DFT results

Ba3SrTi4O12 (100) (I4mm, No. 107), top layer a half layer of Ti4O8, then Ba3SrO4, from the bulk band edges | DFT (r2SCAN) | ionisation energy 5.87 eV
calcium carbonate (10-12) (P321, No. 150), top layer O, then CaCO, from the bulk band edges | DFT (r2SCAN) | ionisation energy 6.56 eV
MnIn2Zr2S6 (10-1) (C2/m, No. 12), top layer 3 S, then MnIn2Zr2, from the bulk band edges | hybrid DFT (HSE06) | ionisation energy 4.68 eV
Mg3CdSe4 (210) (P-43m, No. 215), top layer a half layer of MgCd, then 2 Se, from the bulk band edges | hybrid DFT (HSE06) | ionisation energy 6.81 eV
InCrF6 (01-12) (R-3, No. 148), top layer F, then 2 F, from the bulk band edges | r2SCAN+U | ionisation energy 8.99 eV
stannite-type CFTSe (101), top layer a half layer of Sn, then Se, from the bulk band edges | DFT (r2SCAN) | ionisation energy 5.36 eV
calcium pyrovanadate (001) (C2/m, No. 12), top layer a half layer of Ca, then 2 O, from the bulk band edges | DFT (r2SCAN) | ionisation energy 7.94 eV
weberite-type La3TaO7 (Cmcm), (110) surface, ending in half a plane of O over O, from the bulk band edges | DFT (r2SCAN) | ionisation energy 5.67 eV
RhPS (Pca21), (100) surface, ending in PS over Rh, from the bulk band edges | hybrid DFT (HSE06) | ionisation energy 6.25 eV
NH4Sn(SO4)F (010) (P21/c, No. 14), top layer H, then N, from the bulk band edges | hybrid DFT (HSE06) | ionisation energy 6.08 eV
CuAuGa2O4 (10-12) (P-6m2, No. 187), top layer a half layer of O, then CuO, from the bulk band edges | hybrid DFT (HSE06) | ionisation energy 5.82 eV
CuC2NH2Br (11-1) (P-1, No. 2), top layer Cu, then NH, from the bulk band edges | hybrid DFT (HSE06) | ionisation energy 5.73 eV
NiCr2Se4 (100) (C2/m, No. 12), top layer a half layer of Ni, then Se, from the bulk band edges | DFT (r2SCAN) | ionisation energy 5.04 eV
BeZnSi2As4 (110) (I-4, No. 82), top layer BeSiAs2, then ZnSiAs2, from the bulk band edges | hybrid DFT (HSE06) | ionisation energy 5.58 eV
sarcopside-type nickel phosphate (001), top layer Ni, then O, from the bulk band edges | r2SCAN+U | ionisation energy 6.43 eV
Nb2Pd3S8 (010) (Pbam, No. 55), top layer S, then Pd and S, from the bulk band edges | DFT (r2SCAN) | ionisation energy 5.89 eV
CuBS2 (10-1) (P21, No. 4), top layer B, then S, from the bulk band edges | DFT (r2SCAN) | ionisation energy 5.72 eV
CuInSeS (110) (I212121, No. 24), top layer S, then CuIn, from the bulk band edges | hybrid DFT (HSE06) | ionisation energy 5.69 eV
PbSnTe2 (100) (P4/mmm, No. 123), top layer a half layer of PbTe, then SnTe, from the bulk band edges | hybrid DFT (HSE06) | ionisation energy 3.91 eV
Ba2YInTe5 (100) (Cmc21, No. 36), top layer Ba2YInTe5, then Ba2YInTe5, from the bulk band edges | hybrid DFT (HSE06) | ionisation energy 5.00 eV
Tm2O3 (Ia-3), (110) surface, ending in TmO2 over O, 2 Tm, O, TmO2, Tm, 3 O, 2 Tm, 3 O, Tm, TmO2, O, 2 Tm, O, TmO2, Tm and 3 O, from the bulk band edges | hybrid DFT (HSE06) (remark: 4f levels left out) | ionisation energy 6.14 eV
ZrSe2S (10-1) (P21/m, No. 11), top layer S, then 2 Se, from the bulk band edges | r2SCAN+rVV10 | ionisation energy 5.56 eV
inverse trirutile V2WO6 (001), top layer VO2, then WO2, from the bulk band edges | r2SCAN+U | ionisation energy 4.14 eV
Na2CoGeO4 (010) (Pc, No. 7), top layer O, then NaCo, O and O, from the bulk band edges | r2SCAN+U | ionisation energy 4.93 eV
Sr2MgH6 (P-3m1), (10-10) surface, ending in H over Sr, from the bulk band edges | hybrid DFT (HSE06) | ionisation energy 3.55 eV
Sr3CaCu4O8 (001) (Pmmm, No. 47), top layer CuO, then SrO, CuO and CaO, from the bulk band edges | hybrid DFT (HSE06) | ionisation energy 6.33 eV
BaSr3O4 (Cmmm), (201) surface, ending in BaSr3O4 over BaSr3O4, from the bulk band edges | DFT (r2SCAN) | ionisation energy 3.65 eV
FeVO4 (Cmcm), (011) surface, ending in 3 O over O, from the bulk band edges | r2SCAN+U | ionisation energy 8.32 eV
BaTi4(PO4)6 (10-14) (R-3, No. 148), top layer Ti2O4, then O, from the bulk band edges | hybrid DFT (HSE06) | ionisation energy 8.74 eV
YMoB4 (211) (Pbam, No. 55), top layer YMoB4, then YMoB4, from the bulk band edges | hybrid DFT (HSE06) | ionisation energy 4.36 eV
HgCdSe2 (100) (Pmn21, No. 31), top layer HgCdSe2, then HgCdSe2, from the bulk band edges | r2SCAN+rVV10 | ionisation energy 5.61 eV
NiMnO2F2 (110) (P2/c, No. 13), top layer F, then O, from the bulk band edges | r2SCAN+U | ionisation energy 7.61 eV